## L12 AlCo₃
DFT (r2SCAN) results
Co-3d N(E_F) per eV per Co atom: 0.60
Al-3p N(E_F) per eV per Al atom: 0.28

## GaCu₂GdSr₂O₇ in Ima2, orthorhombic
DFT (r2SCAN) results
mean-field ordering temperature: 371 K
paramagnetic Curie temperature θ_p: -13 K
energy span of the magnon dispersion: 429 meV

## Zn₃PdY₃Si₂ in P6̄2m, hexagonal
DFT (r2SCAN) results
colour parameter L*: 74
a*: 3
CIELAB b* (+ yellow, − blue): -2
chroma C*: 3

## Pt₈W₂V in C2/m, monoclinic
DFT (r2SCAN) results
ω_p: 2.24 eV
√⟨v_F²⟩: 1.78 ×10⁵ m/s
ρ_0 × λ: 19.7 ×10⁻¹⁶ Ω m²
ω_p,min: 1.92 eV
maximum plasma frequency: 2.54 eV
ρλ product along the best axis: 15.6 ×10⁻¹⁶ Ω m²

## NbCa₅N₄F₂ in Amm2, orthorhombic
DFT (r2SCAN) results
linear pressure coefficient of E_g: 18.0 meV/GPa
calculated ∂E_g/∂(ln V): -1.28 eV
calculated dE_g^dir/d ln V: 2.07 eV
slope of ln(magnetic moment) vs. ln(volume): 0.00
bulk modulus B: 70.9 GPa

## LiTi₂As₃O₁₂ in R3̄c, rhombohedral
DFT (r2SCAN) results
energy separation between the two highest valence bands: 0.04 eV

## Sn(SH)I in C2/m
r2SCAN+rVV10 results
sulfur 3p band centre (filled states only, valence band top at zero): -3.02 eV
5p orbital population per I atom (occupied states): 5.3
iodine 5p band centre (filled states only, valence band top at zero): -1.76 eV

## PbAg₂Cs₃F₉ in P3̄m1, trigonal
DFT (r2SCAN) results
density of states at the Fermi level: 0.27 per eV per atom

## GaPt₃Rh in Cmcm, orthorhombic
DFT (r2SCAN) results
density of states at the Fermi level: 0.80 per eV per atom

## PbRbPO₄ in P2₁/m, monoclinic
DFT (r2SCAN) results
electron effective mass m*: 0.85 m_e

## VCrRb₂S₄ in C2/c, monoclinic
r2SCAN+rVV10 results
magnetic moment per atom: 0.00 μB per atom

## K₂Fe₂O₇B₂ in P321, trigonal
r2SCAN+U results
bulk/shear modulus ratio: 2.63
longitudinal sound velocity: 5.07 km/s
speed of sound (transverse waves): 2.55 km/s
Debye sound velocity v_D: 2.85 km/s
Debye temperature T_D: 347 K
κ_ph,min: 0.94 W m-1 K-1

## Ir₂FeHf₃ in Cmmm, orthorhombic
DFT (r2SCAN) results
calculated energy gap including spin-orbit interaction: 0.00 eV

## In₃La₇ in Immm, orthorhombic
DFT (r2SCAN) results
K_0: 42 GPa

## Sn₂Ca₆O in Fm3̄m, cubic
DFT (r2SCAN) results
EFG tensor eigenvalue V_zz for Ca: -2.42 ×10²¹ V/m²
electric field gradient asymmetry η at the calcium nucleus: 0.00
absolute value of eQV_zz/h at the calcium nucleus: 2.39 MHz
highest pure quadrupole resonance frequency of calcium: 0.512 MHz
EFG tensor eigenvalue V_zz for Sn: 0.00 ×10²¹ V/m²
EFG tensor eigenvalue V_zz for O: 0.00 ×10²¹ V/m²

## IrCo₂Hf in P4/mmm, tetragonal
DFT (r2SCAN) results
⟨q_Bader⟩(Hf): 1.67 e
⟨q_Bader⟩(Co): -0.14 e
⟨q_Bader⟩(Ir): -1.39 e